monoclinic P21/c ZrO₂ co-doped with Ca (6.25%) and W (6.25%) on the cation sublattice, σ = 0, single SQS configuration, Zr₂₈Ca₂W₂O₆₄
functional: DFT-r2SCAN
remark: not checked against measurements
energy relative to the polar Pca21 phase: -38.3 meV per formula unit

monoclinic P21/c HfO₂ co-doped with Al (3.12%) and V (3.12%) on the cation sublattice, σ = 0, single SQS configuration, Hf₃₀AlVO₆₄
functional: r2SCAN+rVV10
remark: not checked against measurements
energy relative to the polar Pca21 phase: -46.4 meV per formula unit

monoclinic P21/c Hf₀.₇₅Zr₀.₂₅O₂ with 6.25% cation-site Mg doping and 3.12% of O sites vacant for charge compensation, σ = 0, single SQS configuration, Hf₂₃Zr₇Mg₂O₆₂
functional: DFT-r2SCAN
remark: not checked against measurements
energy relative to the polar Pca21 phase: -60.4 meV per formula unit

non-polar orthorhombic (Pbcn) HfO2 with Sr on 6.25% of the cation sites and compensating vacancies on 3.12% of the O sites, with the dopants filling adjacent cation planes in turn, normal to the polar phase's c axis, stress-free, Hf30Sr2O62 cell
functional: HSE06 on r2SCAN+rVV10 geometries
remark: not checked against measurements
energy relative to the polar Pca21 phase: 29.1 meV per formula unit